Simulation summary

In the lab, AgNO3 (Pbca) shows a refractive index of 1.744 (293 K) and a refractive index of 1.729 (at 589 nm).
Q: What does r2SCAN shifted to the HSE06 gap give for AgNO3 in R3c?
A: The refractive index for 589 nm light polarised normal to the c axis is 2.03 and the index of refraction along c at a wavelength of 589 nm is 1.63.